Computed values

InAlW2O8 in P-3m1, trigonal
functional: DFT-LDA
mh* (harmonic average over directions): 2.507 mₑ

Al2Se3 in Cm, monoclinic
functional: r2SCAN meta-GGA
mh* (harmonic average over directions): 0.922 mₑ